DFT results

Q: What does LDA on r2SCAN+rVV10 geometries give for a free-standing (100) film of 8 cation layers cut from rock salt (Fm-3m) GaN (2×2 cell, with 3 H2O taken up on each face per 36 Å² cell) (remark: not checked against measurements)?
A: The energy difference between the parent bulk and wurtzite (P63mc), parent minus wurtzite is 872.5 meV per cation.